Computed values

Calculations on the (0001) copper diselenide surface in #194 (d<sub>slab</sub> = 9.7 Å) with r²SCAN yield a surface energy of 0.7 J/m².
Calculations on the (10-10) Al<sub>3</sub>PdRh<sub>2</sub>Hf<sub>3</sub> surface in #189 (d<sub>slab</sub> = 18.5 Å) with HSE06 yield a calculated band gap of 0.0 eV.
Calculations on Al substituting for Ge in InGeO3 in P-31m (1 in 6) with mBJ yield a net spin moment of the cell of 1 μB and a largest spin moment on one atom of 0.312 μB.
Calculations on an iron-for-beryllium substitution (next to 10 Be, 1 Ni and 3 Zn) in ZnNiBe<sub>6</sub> in #166 (substitution level 1/24) with r²SCAN+rVV10 yield a density of states within about 0.4 eV of the Fermi level of 0.224 states/eV per atom, a spin polarisation near the Fermi level of -5.07 %, a net spin moment of the cell of 2.663 μB and a largest spin moment on one atom of 2.196 μB.
Calculations on SnSeTe in C2 with GW (G₀W₀@r²SCAN) yield a median energy of the optical transitions of 2.302 eV.
Calculations on K<sub>3</sub>F<sub>2</sub>Br in #71 with rev-vdW-DF2 (remark: doubtful: it includes the strain energy of another functional's geometry) yield a formation energy of -2.5 eV per atom.
Calculations on the (100) SnIr<sub>2</sub>LaSb surface in #129 (d<sub>slab</sub> = 6.6 Å) with rev-vdW-DF2 yield a density of states within about 0.2 eV of the Fermi level of 0.773 states/eV per atom.
With HSE06, we obtain for the (100) TaHfVC<sub>3</sub> surface in #107 (d<sub>slab</sub> = 6.3 Å) a density of states within about 0.2 eV of the Fermi level of 0.393 states/eV per atom.
With r²SCAN, we obtain for a neutral tellurium antisite on the cadmium site (next to 1 Se and 3 Te) in Cd<sub>3</sub>MgSeTe<sub>3</sub> in #156 (vs. pure elements, 32 atoms/cell) a formation energy of 2.7 eV.
With PBEsol, we obtain for the (010) surface of MnP-type IrSi in Pnma (6.5 Å film) a surface energy of 2.1 J/m².
With r²SCAN, we obtain for the (001) surface of Mg5Rh6Cu in Immm (13.0 Å film) a mean distance to the nearest neighbour of 2.601 Å, a distance between the film's outermost nuclei of 11.31 Å and a shortest distance between two atoms of 2.523 Å.
Calculations on the (001) surface of MnCo8 in I4/mmm (6.9 Å film) with r²SCAN yield a calculated band gap of 0.0 eV.
With BEEF-vdW, we obtain for the (100) Mo<sub>4</sub>Sc<sub>3</sub> surface in #139 (d<sub>slab</sub> = 6.3 Å) a work function of 3.8 eV.
Calculations on Ni<sub>2</sub>NbTi in #74 with PBEsol yield a longitudinal speed of sound in a polycrystal of 5.981 km/s, a transverse speed of sound in a polycrystal of 3.002 km/s and an elastic Debye temperature of 420.2 K.
Calculations on InSb2O4Cl in P4/mmm with rMS-RPBEl yield an onset of strong absorption (10 per μm) of 3.395 eV, a reflectance at 589 nm of 19.71 %, a refractive index at 589 nm of 2.593, an extinction coefficient at 589 nm of 0.087, a refractive index at 193 nm of 1.924 and an extinction coefficient at 193 nm of 1.805.
Calculations on the (010) double perovskite IrZnLa<sub>2</sub>O<sub>6</sub> surface (d<sub>slab</sub> = 5.7 Å) with r²SCAN yield a largest spin moment on one atom of 0.519 μB.
Calculations on the (010) surface of Rb2CaSn2Se4 in C2/m (8.3 Å film) with r²SCAN yield an ionization potential of 4.3 eV.
With LDA, we obtain for the neutral indium self-interstitial in SnInY<sub>4</sub>C<sub>2</sub> in #187 (vs. pure elements, 32 atoms/cell) (remark: doubtful: it includes the strain energy of another functional's geometry) a formation energy of -1.4 eV.
With optB88-vdW, we obtain for PdNb2Se3S3 in Cm a density of states within about 0.4 eV of the Fermi level of 0.196 states/eV per atom.
With RS-DDH, we obtain for a germanium-for-silicon substitution in gittinsite (ZrCaSi<sub>2</sub>O<sub>7</sub>) (substitution level 1/6) a calculated widest gap near the Fermi level of 7.737 eV and a calculated gap between filled and empty levels of 7.737 eV.
Calculations on the (010) CrNbTe<sub>5</sub> surface in #11 (d<sub>slab</sub> = 9.3 Å) with PBEsol yield a mean distance to the nearest neighbour of 2.676 Å, a distance between the film's outermost nuclei of 8.091 Å and a shortest distance between two atoms of 2.554 Å.
With WC, we obtain for a palladium-for-platinum substitution in PtRh<sub>7</sub> in #225 (substitution level 1/4) a density of states within about 0.4 eV of the Fermi level of 1.432 states/eV per atom.
Calculations on a magnesium-for-manganese substitution in tetragonal manganese mononitride (substitution level 1/16) with PBEsol yield a substitution energy of -1.2 eV.
With r²SCAN+SOC, we obtain for the (110) PdMoV<sub>2</sub> surface in #123 (d<sub>slab</sub> = 6.5 Å) a density of states within about 0.2 eV of the Fermi level of 0.947 states/eV per atom.